Simulation summary

## orthorhombic LaPdGe₂ (space group Cmcm, #63)
DFT (r2SCAN) results
electrons per atom (filled shells, La 5d): 2.1
band centre from the Fermi level (filled shells, La 5d): -2.44 eV
electrons per atom (filled shells, La 4f): 0.2
band centre from the Fermi level (filled shells, La 4f): -1.72 eV
electrons per atom (filled shells, Pd 4d): 9.2
band centre from the Fermi level (filled shells, Pd 4d): -3.82 eV

## cubic Ga₃Bi (space group Pm3̄m, #221)
DFT (r2SCAN) results
electrons per atom (filled shells, Bi 6p): 2.9
band centre from the Fermi level (filled shells, Bi 6p): -3.28 eV

## triclinic Ca₂As₂O₇ (space group P1̄, #2)
DFT (r2SCAN) results
electrons per atom (filled shells, As 4s): 0.5
band centre from the valence band top (filled shells, As 4s): -8.23 eV
electrons per atom (filled shells, As 4p): 1.2
band centre from the valence band top (filled shells, As 4p): -4.47 eV
electrons per atom (filled shells, O 2p): 5.1
band centre from the valence band top (filled shells, O 2p): -2.09 eV

## tetragonal Y₂FeIr₃P₄ (space group P4̄m2, #115)
DFT (r2SCAN) results
electrons per atom (filled shells, P 3p): 3.6
band centre from the Fermi level (filled shells, P 3p): -5.27 eV

## tetragonal Rb₂NiI₅ (space group I4mm, #107)
r2SCAN+U+rVV10 results
electrons per atom (filled shells, Rb 4p): 6.0
band centre from the Fermi level (filled shells, Rb 4p): -10.53 eV
electrons per atom (filled shells, Ni 3d): 8.5
band centre from the Fermi level (filled shells, Ni 3d): -3.79 eV
electrons per atom (filled shells, I 5p): 5.4
band centre from the Fermi level (filled shells, I 5p): -1.87 eV

## Ba3As2S8 (space group R-3m)
r2SCAN+rVV10 results
electrons per atom (filled shells, Ba 5p): 6.0
band centre from the valence band top (filled shells, Ba 5p): -12.22 eV
electrons per atom (filled shells, As 4s): 1.4
band centre from the valence band top (filled shells, As 4s): -13.12 eV
electrons per atom (filled shells, As 4p): 2.7
electrons per atom (filled shells, S 3p): 4.9

## cubic CaSc₂S₄ (space group Fd3̄m, #227)
DFT (r2SCAN) results
electrons per atom (filled shells, Sc 3d): 1.5
electrons per atom (filled shells, S 3p): 5.0
band centre from the valence band top (filled shells, S 3p): -1.57 eV

## Ti5Sn3N (space group P63/mcm)
DFT (r2SCAN) results
electrons per atom (filled shells, N 2p): 4.1
band centre from the Fermi level (filled shells, N 2p): -5.00 eV

## triclinic C₈H₈N₄S (space group P1̄, #2)
r2SCAN+rVV10 results
electrons per atom (filled shells, S 3p): 4.4
band centre from the valence band top (filled shells, S 3p): -1.66 eV

## triclinic CsPuGeSe₄ (space group P1̄, #2)
r2SCAN+rVV10 results
electrons per atom (filled shells, Cs 5p): 6.0
band centre from the valence band top (filled shells, Cs 5p): -8.57 eV
electrons per atom (filled shells, Pu 6d): 1.9
electrons per atom (filled shells, Pu 5f): 5.3
band centre from the valence band top (filled shells, Pu 5f): -0.71 eV
electrons per atom (filled shells, Ge 4s): 1.2

## monoclinic Li₂W(PO₄)₂ (space group P2₁/c, #14)
r2SCAN+U results
electrons per atom (filled shells, W 5d): 3.5
band centre from the valence band top (filled shells, W 5d): -3.76 eV
electrons per atom (filled shells, P 3p): 1.0
band centre from the valence band top (filled shells, P 3p): -6.41 eV
electrons per atom (filled shells, O 2p): 5.1
band centre from the valence band top (filled shells, O 2p): -4.20 eV

## tetragonal Sc₃Pd₁₂Ga (space group P4/mmm, #123)
DFT (r2SCAN) results
electrons per atom (filled shells, Ga 4p): 1.9
band centre from the Fermi level (filled shells, Ga 4p): -3.89 eV